[GGA-PBEsol] Nb₃TaO₈ [C222, #21], under +1.5% shear between [100] and [001]: average nearest-neighbour interatomic distance = 1.985 Å, minimum first-shell distance around O = 1.958 Å, maximum first-shell bond length around oxygen = 2.214 Å